Simulation summary

Task: estimate the r2SCAN with a full core hole result for an O atom (of a hydroxyl; neighbours Zn at 2.03 Å (which has 4 O), Zn at 2.09 Å (4 O), In at 2.15 Å (5 O); H at 0.980 Å; 0.98 Å from the defect) at interstitial H (charge +1; as a hydroxyl; nearest metals Zn at 2.4 Å, In at 2.5 Å, Zn at 2.8 Å, Zn at 2.9 Å and Ga at 3.2 Å) in underdense amorphous InGaZnO$_{4}$ of density 4.75 g/cm³ (broadened by 1 eV, energy scale aligned to the experimental peak of ZnO) (remark: not checked against measurements; a learned potential made the glass; includes a lasting rearrangement of the glass).
Answer: oxygen K-edge photoabsorption cross section at peak 1 of 2 0.96 Mb and O K-edge absorption cross section at the 2nd of 2 peaks 1.35 Mb

Q: What does LAK with a full core hole on r2SCAN geometries give for an O atom (neighbours In at 2.06 Å (which has 6 O), In at 2.08 Å (6 O), In at 2.11 Å (6 O)) in amorphous In-Ga-Zn-O (In:Ga:Zn = 4:1:1) (quenched sample no. 3, free of defects, convolved with a 1 eV broadening function, energies calibrated on the observed peak of ZnO) (remark: not checked against measurements; a learned potential made the glass)?
A: The oxygen K-edge photoabsorption cross section at peak 1 of 2 is 0.71 Mb and the O K-edge absorption cross section at the 2nd of 2 peaks is 0.85 Mb.

Q: What does r2SCAN with a full core hole give for an O atom (neighbours Ga at 1.81 Å (which has 4 O), Ga at 1.92 Å (5 O), In at 2.18 Å (6 O)) in amorphous In-Ga-Zn-O (In:Ga:Zn = 2:2:1) (quenched sample no. 1, free of defects, convolved with a 1 eV broadening function, energies calibrated on the observed peak of ZnO) (remark: not checked against measurements; a learned potential made the glass)?
A: The oxygen K-edge photoabsorption cross section at peak 1 of 2 is 1.11 Mb and the O K-edge absorption cross section at the 2nd of 2 peaks is 0.39 Mb.

Task: estimate the LAK with a full core hole on r2SCAN geometries result for an O atom (neighbours Zn at 2.02 Å (which has 4 O), Zn at 2.04 Å (4 O), In at 2.13 Å (5 O), In at 2.57 Å (6 O), In at 2.62 Å (5 O); 1.77 Å from the defect) at an O vacancy (charge +2; the missing O was bonded to 3 In and 1 Zn; nearest metals In at 2.0 Å, In at 2.2 Å, In at 2.6 Å, Zn at 2.8 Å and Zn at 2.9 Å) in amorphous In-Zn mixed oxide with a molar In-to-Zn ratio of 1:3 (broadened by 1 eV, energy scale aligned to the experimental peak of ZnO) (remark: not checked against measurements; a learned potential made the glass; includes a lasting rearrangement of the glass).
Answer: oxygen K-edge photoabsorption cross section at peak 1 of 3 1.02 Mb, O K-edge absorption cross section at the 2nd of 3 peaks 0.72 Mb and O K-edge XAS peak height (absolute cross section, 3rd of 3 peaks) 0.42 Mb

Task: estimate the r2SCAN with half a core hole result for an O atom (of a hydroxyl; neighbours In at 2.14 Å (which has 6 O), In at 2.17 Å (6 O), In at 2.20 Å (5 O); H at 1.044 Å; 1.04 Å from the defect) at interstitial H (charge +1; as a hydroxyl; nearest metals In at 2.5 Å, In at 2.6 Å, In at 2.7 Å, In at 2.7 Å and In at 2.7 Å) in amorphous-phase In$_{2}$O$_{3}$ (broadened by 1 eV, energy scale aligned to the experimental peak of ZnO) (remark: not checked against measurements; a learned potential made the glass).
Answer: oxygen K-edge photoabsorption cross section at peak 1 of 3 0.65 Mb, O K-edge absorption cross section at the 2nd of 3 peaks 0.67 Mb and O K-edge XAS peak height (absolute cross section, 3rd of 3 peaks) 1.83 Mb

Q: What does LAK with a full core hole on r2SCAN geometries give for an O atom (neighbours Ga at 1.91 Å (which has 5 O), Zn at 1.92 Å (4 O), In at 2.09 Å (6 O), Zn at 2.43 Å (5 O)) in amorphous In-Ga-Zn-O (In:Ga:Zn = 1:1:2) (quenched sample no. 3, free of defects, convolved with a 1 eV broadening function, energies calibrated on the observed peak of ZnO) (remark: not checked against measurements; a learned potential made the glass)?
A: The oxygen K-edge photoabsorption cross section at peak 1 of 4 is 0.81 Mb, the O K-edge absorption cross section at the 2nd of 4 peaks is 0.68 Mb, the O K-edge XAS peak height (absolute cross section, 3rd of 4 peaks) is 0.93 Mb and the peak absorption cross section σ$_{peak}$ at the oxygen K edge (4th peak out of 4) is 0.34 Mb.

Q: What does LAK with a full core hole on r2SCAN geometries give for the mean spectrum of 8 random O atoms in amorphous In-Ga mixed oxide with a molar In-to-Ga ratio of 1:1 (quenched sample no. 2, free of defects, convolved with a 1 eV broadening function, energies calibrated on the observed peak of ZnO) (remark: not checked against measurements; a learned potential made the glass)?
A: The oxygen K-edge photoabsorption cross section at peak 1 of 2 is 0.88 Mb and the O K-edge absorption cross section at the 2nd of 2 peaks is 0.80 Mb.

Q: What does LAK with a full core hole on r2SCAN geometries give for an O atom (neighbours In at 2.06 Å (which has 4 O), Zn at 2.10 Å (4 O), In at 2.19 Å (6 O), In at 2.32 Å (5 O)) in amorphous In-Ga-Zn oxide (In:Ga:Zn = 5:1:6) (defect-free, quenched sample 4, 1 eV broadening, energy scale calibrated to ZnO's measured peak) (remark: not checked against measurements; a learned potential made the glass)?
A: The oxygen K-edge photoabsorption cross section at peak 1 of 2 is 0.80 Mb and the O K-edge absorption cross section at the 2nd of 2 peaks is 0.80 Mb.